First-principles data

[DFT-r2SCAN] zinc-blende GaP (space group F-43m), O on P's site next to a vacancy of Ga, charge -2, atom: O with 3 Ga at 1.99 Å, part of the defect: Bader charge of O (ground state) = -1.16 e
[r2SCAN on r2SCAN+rVV10 geometries] α-cristobalite SiO2(101) with 4.9 single silanols per nm², O atom (in CH3O3Zn; bonded to C, O and Zn) of the adsorbed product of the step O-ZnMe* + O3 → O-Zn(OOOMe)* (earlier: ZnMe2 binds at O-H and loses Me as CH4), coverage 0.61 per nm² (remark: the product may have lower forms): Bader charge of O (ground state) = -0.63 e
[DFT-r2SCAN] baddeleyite (zirconia), C_{O}–Nb_{Zr} pair, charge state -1, at the O site coordinated by 4 Zr at 2.15–2.27 Å: Bader charge of O (one atom 5.1 Å from the defect's centre) = -1.30 e
[r2SCAN on r2SCAN+rVV10 geometries] (0001)-oriented hexagonal La2O3 with a hydroxylated surface carrying 10.0 OH sites per nm², O atom (bonded to H and C, and to La of the surface; donating an H bond to O) of intact adsorbed MeOH, surface concentration Γ = 0.83 nm⁻² (remark: one of several forms of this termination; the surface is metastable, as it has a lower form; a bond of the surface opens; a little less sure, as it converged slowly): Bader charge of O (with the core hole, counting its charge) = -0.75 e, adsorbate's gain of Bader electrons with the core hole (which overstates the charge transfer) = 0.18
[DFT-r2SCAN] monoclinic hafnium oxide (space group P2_1/c), Sr_{Hf}–Ta_{Hf} pair, q = -1: Bader charge of O (one atom 1.3 Å from the defect's centre) = -1.24 e, Bader charge of O (one atom 1.4 Å from the defect's centre) = -1.22 e, Bader charge of O (one atom 2.4 Å from the defect's centre) = -1.26 e, Bader charge of O (one atom 2.7 Å from the defect's centre, the lower in value of 2 sorts there) = -1.35 e, Bader charge of O (one atom 2.7 Å from the defect's centre, the higher in value of 2 sorts there) = -1.28 e, Bader charge of O (one atom 2.8 Å from the defect's centre) = -1.33 e
[DFT-r2SCAN] tetragonal SrTiO3 (space group I4/mcm), Nb on Ti's site, charge +1, atom: O with 1 Nb at 1.96 Å, 1 Ti at 2.01 Å and 4 Sr at 2.67 to 2.94 Å, 2.0 Å from the defect: Bader charge of O (ground state) = -1.30 e, change in the Bader charge of O (from the perfect crystal) = 0.01 e
[r2SCAN on r2SCAN+rVV10 geometries] Pt(111), with a quarter layer of O in fcc hollows (2×2), surface O atom (bonded to H and 2 Pt; 0.5 Å above the adsorbate-free surface's top heavy atom) beside the adsorbed product of the step RuCp2 → C10H9Ru* + H* (RuCp2 dissociates at a C-H bond of a ring), coverage 0.94 per nm² (remark: the program warned about the relaxation's electronic state; the product may have lower forms): Bader charge of O (ground state) = -1.01 e, Bader charge of O (with the core hole, counting its charge) = -0.77 e
[DFT-r2SCAN] ditungsten carbide (space group P-31m), O_{i}, most favorable position, O surrounded by 4 W and 3 C atoms: Bader charge of O = -1.21 e, Bader volume of O = 8.5 Å³
[r2SCAN on r2SCAN+rVV10 geometries] amorphous InGaZnO4 surface with OH at an areal density of 6.9 nm⁻², O atom (in a molecule with no bond to the surface; bonded to C; one of 6 alike) of intact adsorbed Mo(CO)6, surface concentration Γ = 0.86 nm⁻² (remark: one small patch, and a learned potential made the glass; the surface is metastable, as it has a lower form): Bader charge of O (ground state) = -1.15 e, Bader charge of O (with the core hole, counting its charge) = -0.69 e, adsorbate's gain of Bader electrons with the core hole (which overstates the charge transfer) = 0.06, range of the initial-state O 1s shifts over the like atoms (highest less lowest) = 0.10 eV
[DFT-r2SCAN] orthorhombic Hf0.5Zr0.5O2 thin film between (111)-oriented TiN electrodes, added O atom (bonded to 4 Ti at 1.90 to 2.01 Å; 2.6 Å into the electrode from the electrode's outer plane that the polarization points towards) at interstitial O (2.6 Å into the electrode from the electrode's outer plane that the polarization points towards) in a stack (remark: one small model of the interface; a lower structure may be missing; the stack's own moments are left out): Bader charge of O (ground state) = -1.19 e
[DFT-r2SCAN] rutile germanium dioxide, Si_{Ge}–Si_{Ge} pair, charge 0, atom: O with 2 Si at 1.81 to 1.88 Å and 1 Ge at 1.90 Å, 1.8 Å from the defect: Bader charge of O (ground state) = -1.50 e, change in the Bader charge of O (from the perfect crystal) = -0.21 e
[DFT-r2SCAN] monoclinic HfO2(001) between TaN(001) electrodes, O atom (bonded to 2 Hf at 1.90 to 1.95 Å with an angle of 140°; 2.5 Å from the defect's centre; 2.7 Å into the monoclinic HfO2(001) from the electrode's outer plane) at an O vacancy (1.9 Å into the monoclinic HfO2(001) from the electrode's outer plane) in a stack (remark: one small model of the interface; the stack has a lower, rebuilt form; atoms move off their sites): Bader charge of O (ground state) = -1.26 e, gain of electrons on the atom with a core hole (in the bands within about 1 eV of the Fermi level) = 0.00
[r2SCAN on r2SCAN+rVV10 geometries] bare Al(111), O atom (in C12H10Co2O6; bonded to C, and to 2 Al of the surface; one of 2 alike) of reacted dicobalt hexacarbonyl tert-butylacetylene (rearranged), coverage 0.91 per nm² (remark: other products may be lower): Bader charge of O (ground state) = -1.50 e, Bader charge of O (with the core hole, counting its charge) = -0.92 e, adsorbate's gain of Bader electrons with the core hole (which overstates the charge transfer) = 0.48, range of the initial-state O 1s shifts over the like atoms (highest less lowest) = 0.10 eV
[DFT-r2SCAN] ZrSiO4 (space group I41/amd), F on O's site next to a vacancy of O, charge +1, atom: O with 1 Si at 1.65 Å and 2 Zr at 2.14 to 2.25 Å, 2.4 Å from the defect: Bader charge of O (ground state) = -1.49 e, change in the Bader charge of O (from the perfect crystal) = -0.01 e
[DFT-PBEsol] cobalt (space group P6_3/mmc), (0001) cleavage through a layer of interstitial O, O coverage 4.78 atoms nm⁻² or 1 per 4 primitive 1×1 cells, no net cell charge, cleavage through a 1.98 Å interlayer gap, O on the relaxed free surface after separation: Bader charge of O = -0.90 e, shortest O-Co distance = 1.826 Å, height of O above the outermost host atom = 1.10 Å, magnetic moment of O = 0.11 μB
[r2SCAN on r2SCAN+rVV10 geometries] bare W(110), O atom (bonded to C) of intact adsorbed tricarbonyl(1,3-cyclohexadiene)ruthenium, coverage 0.88 per nm² (remark: partly dissociated, with a bond stretched by over 18%): Bader charge of O (ground state) = -1.15 e
[DFT-r2SCAN] HfSiO4 (space group I41/amd), N on O's site next to Ti on Hf's site, charge +1, atom: O with 1 N at 1.51 Å, 1 Si at 1.73 Å and 1 Ti at 2.05 Å, 1.5 Å from the defect: Bader charge of O (ground state) = -1.04 e, change in the Bader charge of O (from the perfect crystal) = 0.44 e
[r2SCAN on r2SCAN+rVV10 geometries] 0.25 ML O(fcc)/Ir(111)-(2×2), O atom (in C3CoNO4; bonded to C and Co) of reacted Co(CO)3(NO) (split into C2CoNO3 (on Ir) and CO (on Ir and O)), surface concentration Γ = 0.98 nm⁻² (remark: other products may be lower): Bader charge of O (ground state) = -1.13 e, Bader charge of O (with the core hole, counting its charge) = -0.73 e, adsorbate's gain of Bader electrons with the core hole (which overstates the charge transfer) = 0.86
[r2SCAN on r2SCAN+rVV10 geometries] bare β-Ga2O3 (010) surface, surface O atom (bonded to 2 Ga, and to Hf of the adsorbate; 0.1 Å below the adsorbate-free surface's top heavy atom; one of 2 alike) beside intact adsorbed HfCp(NMe2)3, surface concentration Γ = 0.73 nm⁻² (remark: the surface is metastable, as it has a lower form; partly dissociated, with a bond stretched by over 18%; a bond of the surface opens): Bader charge of O (ground state) = -1.28 e, Bader charge of O (with the core hole, counting its charge) = -0.78 e, range of the initial-state O 1s shifts over the like atoms (highest less lowest) = 0.14 eV
[DFT-r2SCAN] ordered Hf0.5Zr0.5O2 (space group Pc), Ta_{Hf}–V_{O} pair, polar orthorhombic polymorph, (001) planes occupied alternately by hafnium and zirconium, defect of net charge -1 at the oxygen position 2.12 to 2.24 Å from 2 Hf and 2.15 to 2.26 Å from 2 Zr (remark: the vacancy's electrons may be shared out unevenly): Bader charge of O (mean over 2 atoms 2.0 Å from the defect's centre) = -1.33 e, Bader charge of O (one atom 2.2 Å from the defect's centre) = -1.34 e, Bader charge of Zr (one atom 2.4 Å from the defect's centre) = 2.27 e, Bader charge of Hf (one atom 2.5 Å from the defect's centre) = 2.41 e, Bader charge of Zr (one atom 2.6 Å from the defect's centre) = 2.36 e, Bader charge of O (one atom 2.6 Å from the defect's centre) = -1.32 e
[r2SCAN on r2SCAN+rVV10 geometries] bare Cu(100), O atom (bonded to N) of intact adsorbed NO, coverage 0.99 per nm²: Bader charge of O (ground state) = -0.45 e, Bader charge of O (with the core hole, counting its charge) = -0.47 e, adsorbate's gain of Bader electrons with the core hole (which overstates the charge transfer) = 1.04
[r2SCAN on r2SCAN+rVV10 geometries] bare wurtzite ZnO(10-10), surface O atom (bonded to Zn, and to Si of the adsorbate; 1.3 Å above the adsorbate-free surface's top heavy atom) beside the adsorbed product of the step SiH3* → SiH2* + H* (earlier: SiH3(NiPr2) dissociates at its bond to NiPr2), coverage 0.75 per nm² (remark: the product may have lower forms): Bader charge of O (ground state) = -1.49 e, Bader charge of O (with the core hole, counting its charge) = -0.86 e
[DFT-r2SCAN] cubic yttrium oxide, Al_{Y}–Al_{Y} pair, charge 0, on the Y site with 6 O at 2.25 to 2.33 Å and the Y site with 6 O at 2.28 Å, atom: O with 1 Al at 1.86 Å and 2 Y at 2.21 to 2.26 Å, 1.9 Å from the defect: Bader charge of O (ground state) = -1.52 e, change in the Bader charge of O (from the perfect crystal) = -0.05 e
[DFT-r2SCAN] monoclinic HfO2(001) between TaC(001) electrodes, O atom (bonded to 2 Hf at 1.96 to 1.98 Å with an angle of 107°; 2.3 Å from the defect's centre; 3.4 Å into the monoclinic HfO2(001) from the electrode's outer plane) at an O vacancy (2.1 Å into the monoclinic HfO2(001) from the electrode's outer plane) in a stack (remark: one small model of the interface; the stack has a lower, rebuilt form; atoms move off their sites): Bader charge of O (ground state) = -1.28 e, gain of electrons on the atom with a core hole (in the bands within about 1 eV of the Fermi level) = 0.00
[DFT-r2SCAN] bixbyite indium oxide (space group Ia-3), Al_{In}–Zn_{In} pair, charge -1, on the In site with 6 O at 2.18 Å and the In site with 6 O at 2.13 to 2.23 Å, atom: O with 1 Al at 1.92 Å, 2 In at 2.12 to 2.19 Å and 1 Zn at 2.35 Å, 1.9 Å from the defect: Bader charge of O (ground state) = -1.39 e, change in the Bader charge of O (from the perfect crystal) = -0.10 e
[r2SCAN on r2SCAN+rVV10 geometries] β-Si3N4(0001) (6.0 NH2/nm², 6.0 NH/nm²), O atom (bonded to C and Ti; accepting an H bond from N; one of 4 alike) of intact adsorbed Ti(OMe)4, surface concentration Γ = 0.67 nm⁻²: Bader charge of O (ground state) = -1.18 e, Bader charge of O (with the core hole, counting its charge) = -0.71 e, adsorbate's gain of Bader electrons with the core hole (which overstates the charge transfer) = 0.10, range of the initial-state O 1s shifts over the like atoms (highest less lowest) = 0.09 eV
[r2SCAN on r2SCAN+rVV10 geometries] (2×1)-reconstructed Si(100) surface with each dimer atom capped by one Cl, O atom (in CH2O; bonded to C, and to Si of the surface) of reacted HCHO (inserted into a surface Si-Si bond), surface concentration Γ = 0.85 nm⁻² (remark: other products may be lower): Bader charge of O (ground state) = -1.38 e, Bader charge of O (with the core hole, counting its charge) = -0.82 e, adsorbate's gain of Bader electrons with the core hole (which overstates the charge transfer) = 0.35
[r2SCAN on r2SCAN+rVV10 geometries] OH/H-terminated Si0.5Ge0.5(100) (OH on Si and H on Ge of each dimer, alternating sides along the row), surface O atom (bonded to Si, and to Zr of the adsorbate; level with the adsorbate-free surface's top heavy atom) beside reacted Zr(NMe2)4 (turned into C8H25N4Zr (with H from the slab, on O)), surface concentration Γ = 0.82 nm⁻² (remark: one random arrangement of the alloy; other products may be lower): Bader charge of O (ground state) = -1.50 e, Bader charge of O (with the core hole, counting its charge) = -0.89 e
[DFT-r2SCAN] additional O atom in a-W64B20N16, one simulation box, in the deepest energy well, surrounded by W at 2.01, 2.04, 2.08 and 2.11 Å (remark: a learned potential made the glass): Bader charge of O = -1.25 e, rough partial volume of O = 8.2 Å³, largest displacement of a host atom (one of W) = 0.80 Å
[r2SCAN on r2SCAN+rVV10 geometries] hydroxylated MgO(111) surface with 13.1 bridging OH groups per nm², surface O atom (bonded to 2 H and 3 Mg; donating 2 H bonds to O; 0.3 Å above the adsorbate-free surface's top heavy atom) beside reacted WF6 (split into F5OW (with O from the slab, with no bond to the surface) and F (on Mg)), surface concentration Γ = 1.09 nm⁻² (remark: other products may be lower): Bader charge of O (ground state) = -1.47 e, Bader charge of O (with the core hole, counting its charge) = -0.93 e
[DFT-r2SCAN] cubic Sc2O3 (space group Ia-3), F on O's site next to F on O's site, charge -2 (remark: leaves out electrons in basins with no nucleus): Bader charge of O (one atom 4.0 Å from the defect's centre) = -1.39 e, Bader charge of O (one atom 4.2 Å from the defect's centre) = -1.41 e, Bader charge of Sc (one atom 4.3 Å from the defect's centre) = 1.91 e, Bader charge of Sc (one atom 4.7 Å from the defect's centre) = 2.06 e, Bader charge of Sc (one atom 5.0 Å from the defect's centre) = 1.91 e
[r2SCAN on r2SCAN+rVV10 geometries] amorphous Al2O3 surface with OH at an areal density of 7.2 nm⁻², surface O atom (bonded to H and Al, and to Zr of the adsorbate; 0.5 Å below the adsorbate-free surface's top heavy atom) beside reacted Zr(NEtMe)4 (turned into C12H33N4Zr (with H from the slab, on O)), surface concentration Γ = 0.45 nm⁻² (remark: one small patch, and a learned potential made the glass; the surface is metastable, as it has a lower form; other products may be lower): Bader charge of O (ground state) = -1.43 e, Bader charge of O (with the core hole, counting its charge) = -0.90 e